Q: What does transition-state theory on RPBE//r²SCAN+rVV10 give for the reaction N-H* + MoO2Cl2 → N-MoO2Cl* + HCl (first ligand exchange) on Si(100)-(2×1) with 0.5 ML NH2 and 0.5 ML H, one of each per dimer, every NH2 on the same side of the dimer row (slab model with a 1.18 nm² lateral cell) (remark: r2SCAN+rVV10 missed its lab check on barriers; the products lie above the transition state)?
A: The common logarithm of the barrier-crossing frequency per free site, in s⁻¹, from the gas at 1 Torr and 300 °C is -6.7 and the common logarithm of the barrier-crossing frequency per free site, in s⁻¹, from the gas at 1 Torr and 400 °C is -5.8.

Task: estimate the transition-state theory on HSE06-D3(BJ)//r²SCAN+rVV10 result for the etch step (*O)Si(CH3)3 + HCl(g) → *OH + SiCl(CH3)3(g) (HCl breaking the last Si-O back bond) on α-cristobalite SiO2(101) at a single-silanol coverage of 4.9 groups/nm² (simulation box with 1.63 nm² in-plane area) (remark: r2SCAN+rVV10 missed its lab check on barriers).
Answer: log10 of the elementary-step rate per free surface site in s⁻¹ from the gas at p = 1 Torr and T = 25 °C -15.7, log10 of the elementary-step rate per free surface site in s⁻¹ from the gas at p = 1 Torr and T = 250 °C -8.1, log10 of the elementary-step rate per free surface site in s⁻¹ from the gas at p = 1 Torr and T = 600 °C -4.0, common logarithm of the rate coefficient in s⁻¹ for crossing the barrier from the adsorbed state at 25 °C -8.6 and common logarithm of the rate coefficient in s⁻¹ for crossing the barrier from the adsorbed state at 250 °C 0.6